clean Pt(111), surface Pt atom (bonded to 9 Pt, and to N of the adsorbate; 0.2 Å above the adsorbate-free surface's top heavy atom; one of 2 alike) beside the adsorbed product of the step Ti(NMe2)4 → Ti(NMe2)3* + NMe2*, adsorbate coverage of 0.94 per nm² by r²SCAN on r²SCAN+rVV10 geometries (remark: the program warned about the relaxation's electronic state; the product may have lower forms) => ground-state Bader charge of Pt 0.09 e, Bader charge on core-ionised Pt, counting the hole's positive charge 0.13 e, max–min spread in initial-state Pt 4f7/2 chemical shifts among like atoms 0.22 eV
vanadium nitride (P$\bar{6}$m2, hexagonal), additional atom of platinum, kick-out configuration on an V site by r2SCAN => q$_{Bader}$(Pt) 0.08 e, μ(Pt) 0 μB, defect relaxation volume 24.7 Å3, d$_{min}$(Pt-N) 1.98 angstrom, d$_{min}$(Pt-V) 2.19 angstrom